Computed values

Formula  Space group  Case  Functional  Remark  Result
Si₄TaTi₃  Pmmm  under biaxial strain of +4.5% in the (001) plane  PET-MAD-S 1.6 (machine-learned potential)  -  energy relative to the unstrained cell 36.73 meV/atom; mean in-plane stress, positive in tension 8.230 GPa
LaNi₂P₂  I4/mmm  under uniaxial strain of -1% in the [110] direction  PET-MAD-S 1.6 (machine-learned potential)  doubtful: it relaxed to a cell whose proportions differ from the given one's by over 8%  energy relative to the unstrained cell 0.751 meV/atom; uniaxial stress, positive in tension -1.480 GPa
In₉La₂Sc  P-3m1  (0001) in-plane biaxial strain of +3%, no out-of-plane cell relaxation  SevenNet-l3i5 (machine-learned potential)  -  energy relative to the unstrained cell 13.60 meV/atom; mean in-plane stress, positive in tension 2.564 GPa
W2MoSi6  C222  -1.5% uniaxial strain along [100]  GGA-PBEsol  -  energy relative to the unstrained cell 3.955 meV/atom; uniaxial stress, positive in tension -6.367 GPa
γ-InSe  R3m  +1.6% uniaxial strain along [11-20], other dimensions held  DFT-LDA  doubtful: it includes the strain energy of another functional's geometry  energy relative to the unstrained cell 4.658 meV/atom
GePdPtSi  P2₁/m  (001) in-plane biaxial strain of +1%, no out-of-plane cell relaxation  PET-OMat-S (machine-learned potential)  -  energy relative to the unstrained cell 3.095 meV/atom; mean in-plane stress, positive in tension 3.033 GPa
MgSiPAs  R3m  +3% biaxial strain in the (0001) plane  LAK  doubtful  energy relative to the unstrained cell 15.31 meV/atom
In₂Pt₈Te  P4/mmm  under biaxial strain of -3% in the (001) plane  MACE-MPA-0 (machine-learned potential)  -  energy relative to the unstrained cell 16.87 meV/atom; mean in-plane stress, positive in tension -5.597 GPa
N₂OSiTi  Cc  under biaxial strain of +1.2% in the (010) plane  r2SCAN meta-GGA  -  energy relative to the unstrained cell 2.402 meV/atom; mean in-plane stress, positive in tension 2.412 GPa
Ge₂Sb₂SeTe₄  Cm  under biaxial strain of -0.8% in the (001) plane  MACE-MPA-0 (machine-learned potential)  -  energy relative to the unstrained cell 0.838 meV/atom; mean in-plane stress, positive in tension -0.541 GPa
AsHSr₂  P4/mmm  under biaxial strain of -1% in the (001) plane  PET-OMAD-S (machine-learned potential)  -  energy relative to the unstrained cell 1.704 meV/atom; mean in-plane stress, positive in tension -1.077 GPa
O₂Si  P6₃22  under biaxial strain of +0.75% in the (11-20) plane  non-SCC DFTB (tight binding)  -  energy relative to the unstrained cell 0.979 meV/atom; mean in-plane stress, positive in tension 1.409 GPa
Ge₂STe  Pm  under biaxial strain of -0.8% in the (001) plane  DFT-LDA  -  energy relative to the unstrained cell 1.195 meV/atom; mean in-plane stress, positive in tension -0.977 GPa
CoLi₂O₄Rh  C2/m  under biaxial strain of -0.5% in the (100) plane  GGA-PBE  -  energy relative to the unstrained cell 0.552 meV/atom; mean in-plane stress, positive in tension -1.808 GPa
rhombohedral AlLaO₃  -  under biaxial strain of +1% in the (0001) plane  r2SCAN meta-GGA  -  energy relative to the unstrained cell 2.876 meV/atom; mean in-plane stress, positive in tension 4.514 GPa
In3Al3N5P  P3m1  +1.5% biaxial strain in the (0001) plane  PET-MAD-S 1.6 (machine-learned potential)  -  energy relative to the unstrained cell 5.152 meV/atom; mean in-plane stress, positive in tension 3.676 GPa
Be  P6₃/mmc  under biaxial strain of -0.8% in the (0001) plane  PET-OMAD-S (machine-learned potential)  -  energy relative to the unstrained cell 1.025 meV/atom; mean in-plane stress, positive in tension -2.739 GPa
Al₅CuMoW  P4/mmm  under biaxial strain of -1.5% in the (110) plane  SevenNet-l3i5 (machine-learned potential)  -  energy relative to the unstrained cell 5.934 meV/atom; mean in-plane stress, positive in tension -4.387 GPa
NbO₆Pb₂Sc  Pmm2  [010], [001] shear strain component = +4.5%  SevenNet-0 (machine-learned potential)  doubtful: the cells may differ in a second way, such as a distortion that only some of them made, so their differences needn't come from the stated change  energy relative to the unstrained cell 3.653 meV/atom; shear stress 1.823 GPa
L10 PtZn  -  under biaxial strain of -1% in the (001) plane  PET-OMat-S (machine-learned potential)  -  energy relative to the unstrained cell 1.648 meV/atom; mean in-plane stress, positive in tension -1.830 GPa
hexagonal-diamond Ge  -  under biaxial strain of -1.6% in the (10-10) plane  Tersoff (force field)  -  energy relative to the unstrained cell 6.573 meV/atom; mean in-plane stress, positive in tension -2.984 GPa
cubic spinel Ge₃N₄  -  under uniaxial strain of +1.5% in the [001] direction  GGA-PBEsol  -  energy relative to the unstrained cell 1.868 meV/atom; uniaxial stress, positive in tension 4.288 GPa
Zr5C2N3  C2/m  +3.6% shear strain between [010] and [100]  SevenNet-0 (machine-learned potential)  -  energy relative to the unstrained cell 7.225 meV/atom; shear stress 5.100 GPa
Mo₂N₆Nb₃Zr  P3m1  under biaxial strain of +2.4% in the (0001) plane  PET-OMAD-S (machine-learned potential)  -  energy relative to the unstrained cell 19.77 meV/atom; mean in-plane stress, positive in tension 11.89 GPa